Simulation summary

## CrN4Sr3 (Pnma, No. 62)
DFT-r2SCAN results
mean Bader basin volume V_Bader of Sr: 17.0 Å^3
mean Bader basin volume V_Bader of Cr: 7.6 Å^3
mean Bader basin volume V_Bader of N: 16.7 Å^3

## Cs2TiH4F10 (P21/c)
DFT-r2SCAN results
mean Bader basin volume V_Bader of Cs: 34.9 Å^3
mean Bader basin volume V_Bader of Ti: 6.5 Å^3
mean Bader basin volume V_Bader of H: 1.0 Å^3
mean Bader basin volume V_Bader of F: 16.8 Å^3

## Au6YZr (Pmm2, No. 25)
DFT-r2SCAN results
mean Bader basin volume V_Bader of Y: 13.6 Å^3
mean Bader basin volume V_Bader of Zr: 13.2 Å^3
mean Bader basin volume V_Bader of Au: 20.9 Å^3

## Ca3NiGa3Ge2 (P-62m)
DFT-r2SCAN results
mean Bader basin volume V_Bader of Ca: 13.4 Å^3
mean Bader basin volume V_Bader of Ni: 18.8 Å^3
mean Bader basin volume V_Bader of Ga: 20.4 Å^3
mean Bader basin volume V_Bader of Ge: 28.3 Å^3